First-principles data

[r²SCAN, from the Fermi surface] BiTe2 in P-3m1, No. 164: average Drude plasma frequency = 3.06 eV